DFT results

Calculations on interstitial H near the interface of HfO2 on In-terminated InP(001) (0.1 Å into the amorphous HfO2 from interface 2, the lower cation-terminated (001) face of InP against HfO2, bonded to 1 O at charge +1, bonded to 1 O at charge -1) with TASK (remark: one site in one model; includes a wider rearrangement of the stack; the H stays a proton, with its electrons on the stack's own atoms; the same calculation in HSE06 missed its lab check) yield a thermodynamic charge-state transition energy (+1/-1) from the valence band top of InP of 1.37 eV.

Calculations on the reaction La(hfac)* + Cl* + Hhfac(g) → La(hfac)2* + HCl(g) at a top La atom (originally bonded to 8 Cl) on LaCl3(10-10) facet (surface unit cell of 1.96 nm²) with r2SCAN+rVV10 (remark: not checked against measurements) yield a ligand-uptake reaction energy of -0.33 eV.